First-principles data

Compound & Space group & Functional & Remark & Formation energy [eV/atom] \\
\hline
Rb₂LiRhH₆ & P3̄m1, No. 164 & TM & doubtful: it includes the strain energy of another functional's geometry & -0.40 \\
La₆PtZn₅ & Cmmm, No. 65 & DFT-PBEsol & - & -0.40 \\
Ba₂Mg₅Ag₅ & Pmmm, No. 47 & LAK & doubtful: it includes the strain energy of another functional's geometry & -0.12 \\
BSe & R3m, No. 160 & r²SCAN+D3(BJ) & - & -0.21 \\